1. titanium(IV) oxide-II, Ce substitutional on Ti (Ce(Ti)), on 1 of 8 sublattice sites: r²SCAN (remark: doubtful: it includes the strain energy of another functional's geometry) ΔE_sub -0.01 eV
2. HfTi2GeO8 in Pmm2, N substitutional on O (N(O)) (site 6 of 8), on 1 of 32 sublattice sites: r²SCAN ΔE_sub 4.64 eV
3. Rb3PdF5 in P4/mbm, Cl substitutional on F (Cl(F)) (next to 4 Rb), on 1 of 20 sublattice sites: HSE06 (remark: doubtful: it includes the strain energy of another functional's geometry) ΔE_sub 1.55 eV
4. TaNb2WP4 in Pmm2, Ti substitutional on Nb (Ti(Nb)) (site 2 of 2), on 1 of 8 sublattice sites: GGA-PBEsol ΔE_sub -0.38 eV
5. NiAs-type aluminium arsenide, Ga substitutional on Al (Ga(Al)), on 1 of 24 sublattice sites: r2SCAN-L (remark: doubtful: it includes the strain energy of another functional's geometry) ΔE_sub 0.75 eV
6. ScPd in Pm-3m, Cd substituting for Pd, 1 in 16: HSE06 (remark: doubtful: it includes the strain energy of another functional's geometry) ΔE_sub 1.69 eV
7. rhombohedral barium metatitanate, Na substitutional on Ba (Na(Ba)), on 1 of 9 sublattice sites: r²SCAN ΔE_sub 5.11 eV
8. MgCuO2 in Cmme, Li substituting for Cu, 1 in 8: BEEF-vdW (remark: doubtful: it includes the strain energy of another functional's geometry) ΔE_sub -2.61 eV